Calculated properties

DFT-PBEsol predicts that SrPb2B3P3O15 [C2] has an energy of mixing from PbBPO5 and SrBPO5 in the P3221 structure of 0.056 meV/atom.
rev-vdW-DF2 predicts that InGaAl2Se6 [Cm] has a shear modulus (Hill average) of 14.23 GPa, a Young's modulus (Hill average) of 37.53 GPa, a highest zone-centre vibration of the computed cell of 385.2 cm⁻¹, an energy of mixing from InAlSe3 and GaAlSe3 in the Cmc21 structure of 3.888 meV/atom and a Poisson's ratio (Hill average) of 0.318.
DFT (LDA) gives Bi [P63/mmc] (remark: doubtful: the k-mesh, or the interpolation on it, may be too coarse) a density of states within about 0.2 eV of the Fermi level of 0.442 states/eV per atom and a mean Fermi velocity of 2.722 10⁵ m/s.
optB88-vdW predicts that La2TaNbO8 [C2] has a mean electron mass of 2.77 m_e.
AM05 gives Li2CdCoN2 [Cm] a volume of 11.1 Å³/atom.
hybrid DFT (HSE06) predicts that the (110) surface of MgPdAuZn [F-43m] (6.6 Å film) has a work function of 4.31 eV.
optB86b-vdW gives KBrF6 [R-3m] a computed widest gap near the Fermi level of 4.081 eV and a computed gap between filled and empty levels of 4.081 eV.
DFT (r2SCAN) gives a Tl atom occupying an In lattice site (TlIn) in chalcopyrite CuInS2 (sublattice concentration 1/8) a lattice constant a of 5.537 Å, a lattice constant c of 11.14 Å, a mean distance from the doped site to its 4 nearest neighbours of 2.578 Å and a change in volume per atom of 0.664 %.
hybrid DFT (HSE06) predicts that Zr2TiCu [P4/mmm] (remark: doubtful: it includes the strain energy of another functional's geometry) has an energy of formation of -0.05 eV/atom.
DFT (LDA) predicts that a neutral Ba-on-Li antisite in NaLiBa2H6 [P4/mmm] (40-atom cell, from the pure elements) (remark: doubtful: it includes the strain energy of another functional's geometry) has a defect formation energy of 2.48 eV.
DFT-PBEsol predicts that ScAgTe2O8 [Cmmm] has a volume of 12.6 Å³/atom.
HSE12s gives a Bi atom occupying a Mo lattice site (BiMo) (site 3 of 3) in WMo3S2Te6 [Pm] (sublattice concentration 1/6) a density of states within about 0.4 eV of the Fermi level of 0.226 states/eV per atom.